At the r²SCAN level, an O atom (bonded to 2 Ga and 1 Zn at 1.83 to 2.05 Å) in amorphous InGaZnO4 of low density (4.75 g/cm³) (defect-free, quenched sample 6) (remark: such values missed their lab check; a learned potential made the glass) shows a NQCC C_Q for ¹⁷O of 4.95 MHz and an asymmetry parameter of the nuclear quadrupole interaction of 0.56.

At the r²SCAN level, an O atom (bonded to 3 In and 1 Ga at 1.98 to 2.45 Å) in amorphous In-Ga-Zn oxide (In:Ga:Zn = 3:1:1) (defect-free, quenched sample 2) (remark: such values missed their lab check; a learned potential made the glass) shows a NQCC C_Q for ¹⁷O of -1.49 MHz and an asymmetry parameter of the nuclear quadrupole interaction of 0.89.

According to HSE06 on r2SCAN geometries, an O atom (bonded to 2 Ga; to 1 In and 2 Ga without the defect; 3.16 Å from the defect) at an O vacancy holding two H (charge 0; as two H on metals; the missing O was bonded to 1 In and 2 Ga; nearest metals Ga at 1.9 Å, In at 2.4 Å, In at 3.1 Å, Ga at 3.3 Å and Ga at 3.4 Å) in amorphous indium-gallium oxide (1:2 In:Ga) (remark: such values missed their lab check; a learned potential made the glass; includes a lasting rearrangement of the glass) has a NQCC C_Q for ¹⁷O of -4.76 MHz.

According to r²SCAN, an O atom (bonded to 2 In, 1 Ga and 1 Zn at 1.98 to 2.21 Å) in amorphous InGaZnO_x (In/Ga/Zn molar ratio 4/1/1) (pristine, quenched model 4) (remark: such values missed their lab check; a learned potential made the glass) has a NQCC C_Q for ¹⁷O of -2.54 MHz and an asymmetry parameter of the nuclear quadrupole interaction of 0.24.

According to HSE06 on r2SCAN geometries, an O atom (neighbours Zn at 1.91 Å (which has 3 O), Zn at 2.01 Å (3 O), In at 2.18 Å (5 O), In at 2.26 Å (5 O); 2.08 Å from the defect) at an O vacancy holding one H (charge -1; as H on metal; the missing O was bonded to 1 In and 3 Zn; nearest metals Zn at 1.8 Å, Zn at 2.2 Å, In at 2.3 Å, Zn at 2.5 Å and Zn at 3.1 Å) in amorphous indium-zinc oxide (1:5 In:Zn) (remark: such values missed their lab check; a learned potential made the glass; it may ionize in a larger cell; metals trap two of the electrons, and in HSE06 such forms are almost never as stable as charge +1) has a NQCC C_Q for ¹⁷O of 2.41 MHz and an asymmetry parameter of the nuclear quadrupole interaction of 0.37.

At the LAK on r2SCAN geometries level, an O atom (bonded to 1 In and 3 Zn; 3.29 Å from the defect) at interstitial H (charge +1; as a hydroxyl; nearest metals Zn at 2.2 Å, Zn at 2.3 Å, In at 2.4 Å, Zn at 2.8 Å and In at 2.9 Å) in amorphous indium-zinc oxide (1:1 In:Zn) (remark: such values missed their lab check; a learned potential made the glass) shows a NQCC C_Q for ¹⁷O of -2.11 MHz.

At the r²SCAN level, an O atom (bonded to 2 Ga and 1 Zn; 3.70 Å from the defect) at an O vacancy holding one H (charge -1; as H on metal; the missing O was bonded to 2 Ga and 2 Zn; nearest metals Ga at 1.4 Å, Ga at 1.7 Å, Ga at 2.1 Å, Ga at 3.0 Å and Ga at 3.6 Å) in amorphous Ga-Zn oxide (Ga:Zn = 5:1) (remark: such values missed their lab check; a learned potential made the glass; metals trap two of the electrons, and in HSE06 such forms are almost never as stable as charge +1) shows a NQCC C_Q for ¹⁷O of 5.80 MHz and an asymmetry parameter of the nuclear quadrupole interaction of 0.48.

At the r²SCAN level, an O atom (bonded to 3 In and 1 Ga at 2.04 to 2.30 Å) in amorphous InGaZnO_x (In/Ga/Zn molar ratio 10/1/1) (pristine, quenched model 3) (remark: such values missed their lab check; a learned potential made the glass) shows a NQCC C_Q for ¹⁷O of 0.57 MHz and an asymmetry parameter of the nuclear quadrupole interaction of 0.59.

According to r²SCAN, an O atom (bonded to 3 In and 1 Ga; 3.55 Å from the defect) at interstitial H (charge +1; as a hydroxyl; nearest metals Ga at 2.4 Å, In at 2.7 Å, In at 2.8 Å, Ga at 3.1 Å and Ga at 3.3 Å) in amorphous indium-gallium oxide (1:1 In:Ga) (remark: such values missed their lab check; a learned potential made the glass) has a NQCC C_Q for ¹⁷O of -2.44 MHz and an asymmetry parameter of the nuclear quadrupole interaction of 0.45.

At the LAK on r2SCAN geometries level, an O atom (of a hydroxyl; neighbours Zn at 1.94 Å (which has 4 O), Zn at 2.07 Å (4 O), In at 2.38 Å (6 O); H at 0.973 Å; 0.97 Å from the defect) at interstitial H (charge -1; as a hydroxyl; nearest metals In at 2.4 Å, Zn at 2.5 Å, Zn at 2.6 Å, Zn at 2.8 Å and Zn at 2.9 Å) in amorphous In-Zn oxide (In:Zn = 1:3) (remark: such values missed their lab check; a learned potential made the glass; it may ionize in a larger cell; metals trap two of the electrons, and in HSE06 such forms are almost never as stable as charge +1; includes a lasting rearrangement of the glass) shows a NQCC C_Q for ¹⁷O of -6.20 MHz and an asymmetry parameter of the nuclear quadrupole interaction of 0.40.

At the r²SCAN level, an O atom (bonded to 1 In, 1 Ga and 2 Zn at 1.83 to 2.42 Å) in amorphous InGaZnO_x (In/Ga/Zn molar ratio 3/1/2) (pristine, quenched model 6) (remark: such values missed their lab check; a learned potential made the glass; the sign means little, as η is near 1) shows a NQCC C_Q for ¹⁷O of 3.57 MHz and an asymmetry parameter of the nuclear quadrupole interaction of 0.93.

According to LAK on r2SCAN geometries, an O atom (bonded to 2 In and 1 Ga at 1.83 to 2.16 Å) (the higher in coupling of 2 such) in amorphous In-Ga-Zn oxide (In:Ga:Zn = 2:1:1) (defect-free, quenched sample 5) (remark: such values missed their lab check; a learned potential made the glass) has a NQCC C_Q for ¹⁷O of 5.05 MHz.